DFT results

According to r²SCAN, the Mössbauer hyperfine parameters of 193Ir in La$_5$Ir$_3$Al$_2$ [I2$_1$3] has an Ir Mössbauer isomer shift with respect to iridium metal of 2.05 mm/s.
At the r²SCAN level, the 193Ir Mössbauer spectrum of NaIrAs [P4/nmm] shows an Ir Mössbauer isomer shift with respect to iridium metal of -0.92 mm/s.